First-principles data

According to r²SCAN molecular dynamics, one impact of a neutral 50 eV Ar atom on bare W(110) (incident at 55° from the normal, on a line that passes 1.28 Å from W at the top and 1.59 Å from W at the top, slab at 0 K, depths below the host's highest atom, negative above it) (remark: one trajectory, not a mean) has a net potential-energy increase ΔE$_p$ after 102.4 fs of 3.02 eV and a net potential-energy increase ΔE$_p$ after 144.1 fs of 3.12 eV.
At the r²SCAN molecular dynamics level, the recoil ejection of HfF from the surface of HF-modified monoclinic HfO$_2$($\bar{1}$11) (3.1 HF/nm², starting from the bare surface) (single 25.49 eV recoil event, entire HfF fragment knocked perpendicularly away from the surface, initially held by 5 Hf–O bonds with its Hf atom 2.23 Å lower than the highest atom, lateral cell area 1.31 nm², 0 K) shows a net potential-energy increase ΔE$_p$ after 10.3 fs of 1.51 eV, a net potential-energy increase ΔE$_p$ after 22.3 fs of 3.85 eV, a net potential-energy increase ΔE$_p$ after 32.8 fs of 5.91 eV, a net potential-energy increase ΔE$_p$ after 46.3 fs of 9.30 eV, a net potential-energy increase ΔE$_p$ after 61.3 fs of 10.55 eV and a net potential-energy increase ΔE$_p$ after 77.8 fs of 11.70 eV.
According to r²SCAN molecular dynamics, the recoil ejection of H from the surface of H/Ge(111) with one H atop every surface Ge atom (1.25 nm² slab at 0 K, outermost H with 1 bond to substrate Ge, launched at 3.255 eV along the outward normal, single run) has a net potential-energy increase ΔE$_p$ after 2.29 fs of 1.06 eV, a net potential-energy increase ΔE$_p$ after 5.38 fs of 2.31 eV, a net potential-energy increase ΔE$_p$ after 10.11 fs of 2.82 eV and a net potential-energy increase ΔE$_p$ after 15.75 fs of 3.01 eV.
According to r²SCAN molecular dynamics, one impact of a neutral 35 eV Ar atom on clean Cu(111) dosed with 9.1 Cl atoms per nm² (projectile launched perpendicular to the surface, aimed to miss chlorine at height 1.6 Å by 0.84 Å and copper at depth 0.4 Å by 0.17 Å, 0 K substrate, negative depths lie above the highest host atom) (remark: one trajectory, not a mean) has a net potential-energy increase ΔE$_p$ after 38.1 fs of 13.71 eV, a net potential-energy increase ΔE$_p$ after 56.4 fs of 12.51 eV, a net potential-energy increase ΔE$_p$ after 94.1 fs of 17.26 eV, a net potential-energy increase ΔE$_p$ after 138 fs of 17.48 eV, a net potential-energy increase ΔE$_p$ after 166.2 fs of 15.03 eV and a net potential-energy increase ΔE$_p$ after 207.9 fs of 11.40 eV.